Calculated properties

r2SCAN + T-matrix and Boltzmann transport run on 4H-SiC, germanium-on-silicon substitution (Ge(Si)), 4H, Si(h) site, neutral defects at 1×10²⁰ cm⁻³, directionally averaged (remark: this method missed its lab check) finished: lattice thermal conductivity at 200 K = 391 W/(m K), lattice thermal conductivity at 400 K = 159 W/(m K), lattice thermal conductivity at 600 K = 106 W/(m K)
r2SCAN + T-matrix and Boltzmann transport run on ZnInGaO4 in R3m, selenium-on-oxygen substitution (Se(O)), ordered configuration, O site (1 Ga, 3 Zn neighbors), charge state q = 0, n_def = 1 × 10²⁰ cm⁻³, direction-averaged (remark: this method missed its lab check; the real, disordered material conducts heat much less well) finished: lattice thermal conductivity at 200 K = 30.9 W/(m K), lattice thermal conductivity at 400 K = 14.2 W/(m K), lattice thermal conductivity at 600 K = 9.41 W/(m K)
PBEsol (partly with r2SCAN force constants) + T-matrix and Boltzmann transport run on zinc-blende BP, magnesium-on-boron substitution (Mg(B)), -1 charge state, 1 × 10²⁰ defects per cm³, excluding phonon scattering by free carriers (remark: the same calculation in r2SCAN missed its lab check on dopants that give free carriers) finished: lattice thermal conductivity at 200 K = 262 W/(m K), lattice thermal conductivity at 400 K = 123 W/(m K), lattice thermal conductivity at 600 K = 87.8 W/(m K)
PBEsol (partly with r2SCAN force constants) + T-matrix and Boltzmann transport run on zinc-blende GeSi in F-43m, Ru on Ge's site, ordered model, neutral, 1e20 defects/cm³ (remark: the same calculation in r2SCAN missed its lab check; from a small supercell, whose images affect the defect strongly; the real, disordered material conducts heat much less well) finished: lattice thermal conductivity at 200 K = 99.8 W/(m K), lattice thermal conductivity at 400 K = 52.8 W/(m K), lattice thermal conductivity at 600 K = 36.4 W/(m K)
PBEsol (partly with r2SCAN force constants) + T-matrix and Boltzmann transport run on α-Al2O3, tungsten-on-aluminum substitution (W(Al)), neutral charge state, spin moment 3 μB, defect density 1×10²⁰ cm⁻³, orientationally averaged (remark: the same calculation in r2SCAN missed its lab check; leaves out scattering by the defect's spin or reorientation; may not be converged in the phonon mesh) finished: lattice thermal conductivity at 200 K = 36.1 W/(m K), lattice thermal conductivity at 400 K = 18.4 W/(m K), lattice thermal conductivity at 600 K = 12.9 W/(m K)